Re_W + H adatom pair in a suspended 2H-WSe2 monolayer | rev-vdW-DF2 (remark: the same atoms are lower as another defect; not checked against measurements) | formation energy when neutral (from hcp Re, H2 gas and bcc W): 2.48 eV
vanadium-substituted W site in free-standing monolayer 2H-WS2 | rev-vdW-DF2 (remark: not checked against measurements) | formation energy when neutral (from bcc V and bcc W): 0.07 eV
selenium adatom on a free-standing trigonal-prismatic (2H) MoTe2 monolayer | rev-vdW-DF2 (remark: not checked against measurements) | formation energy when neutral (from solid Se): 0.97 eV
Os on Mo's site in free-standing monolayer 2H-MoS2 | DFT-HSE06 (remark: a hybrid suits the metal reservoir poorly; a lower bound, as the guest's own compounds aren't counted; not checked against measurements) | formation energy when neutral (Mo-rich, with Os from hcp Os): 3.30 eV | formation energy when neutral (S-rich, with Os from hcp Os): 0.38 eV
lead atom replacing indium in a free-standing InSe monolayer | DFT-HSE06 (remark: not checked against measurements) | formation energy when neutral (from fcc Pb and solid In): 1.45 eV
OH on S's site in free-standing monolayer 1T-HfS2 | DFT-HSE06 (remark: depends on the cell's size; a lower bound, as the guest's own compounds aren't counted; not checked against measurements) | formation energy when neutral (Hf-rich, with O from O2 gas and H from H2 gas): -3.98 eV | formation energy when neutral (S-rich, with O from O2 gas and H from H2 gas): -1.32 eV
Rh_Mo defect in a free-standing 2H-MoSe2 monolayer | rev-vdW-DF2 (remark: a lower bound, as the guest's own compounds aren't counted; not checked against measurements) | formation energy when neutral (Mo-rich, with Rh from fcc Rh): 2.93 eV | formation energy when neutral (Se-rich, with Rh from fcc Rh): 1.08 eV
H adsorbed on free-standing single-layer MoSi2N4 | r²SCAN+rVV10 (remark: depends on the cell's size; not checked against measurements) | formation energy when neutral (from H2 gas): 1.71 eV
substitutional Sn on the P site in freestanding single-layer black phosphorus | r²SCAN+rVV10 (remark: depends on the cell's size; not checked against measurements) | formation energy when neutral (from α-Sn and black P): 1.00 eV | formation energy when neutral (with P from the monolayer itself and the rest from the elements): 1.09 eV
Se_S defect in a free-standing 1T-SnS2 monolayer | r²SCAN+rVV10 (remark: not checked against measurements) | formation energy when neutral (from solid Se and α-S): 0.16 eV
an adatom of Se on free-standing monolayer SnSe (puckered) | rev-vdW-DF2 (remark: not checked against measurements) | formation energy when neutral (from solid Se): 0.69 eV | formation energy when neutral (Sn-rich): 1.37 eV | formation energy when neutral (Se-rich): 0.69 eV
substitutional OH on the Se site in freestanding single-layer 1T-PtSe2 | rev-vdW-DF2 (remark: its spin or shape changed in this method; a lower bound, as the guest's own compounds aren't counted; not checked against measurements) | formation energy when neutral (Pt-rich, with O from O2 gas and H from H2 gas): -0.96 eV | formation energy when neutral (Se-rich, with O from O2 gas and H from H2 gas): -0.52 eV
zinc atom replacing gallium in a free-standing GaSe monolayer | r²SCAN+rVV10 (remark: a lower bound, as the guest's own compounds aren't counted; not checked against measurements) | formation energy when neutral (Ga-rich, with Zn from hcp Zn): 0.94 eV | formation energy when neutral (Se-rich, with Zn from hcp Zn): -0.32 eV
carbon atom replacing tellurium in a free-standing GaTe monolayer | r²SCAN+rVV10 (remark: not checked against measurements) | formation energy when neutral (from graphite and solid Te): 3.94 eV
chlorine atom replacing sulfur in a free-standing GaS monolayer | r²SCAN+rVV10 (remark: not checked against measurements) | formation energy when neutral (from Cl2 gas and α-S): 1.16 eV
an adatom of Ti on the S face on free-standing monolayer MoSSe (Janus 2H) | r²SCAN+rVV10 (remark: not checked against measurements) | formation energy when neutral (from hcp Ti): 1.68 eV
Sn_B–V_N complex in free-standing monolayer h-BN | DFT-HSE06 (remark: depends on the cell's size; a lower bound, as the guest's own compounds aren't counted; not checked against measurements) | formation energy when neutral (B-rich, with Sn from α-Sn): 6.08 eV | formation energy when neutral (N-rich, with Sn from α-Sn): 6.08 eV
Ti_Zr defect in a free-standing 1T-ZrSe2 monolayer | rev-vdW-DF2 (remark: a lower bound, as the guest's own compounds aren't counted; not checked against measurements) | formation energy when neutral (Zr-rich, with Ti from hcp Ti): 0.85 eV | formation energy when neutral (Se-rich, with Ti from hcp Ti): -3.05 eV